Computed values

Q: What does hybrid DFT (HSE06) give for Lu on Hf's site next to Mg on Hf's site in monoclinic HfO2 (space group P21/c) (remark: the host may rearrange around Lu_Hf–Mg_Hf(-1))?
A: The net spin moment (charge -1) is 0 μB.